Computed values

tetragonal Pd4Au3Sn [I4/mmm] was studied in r2SCAN, where its mean Pd Bader volume equals 15.7 Å^3, its mean Au Bader volume equals 17.9 Å^3 and its mean Sn Bader volume equals 15.4 Å^3.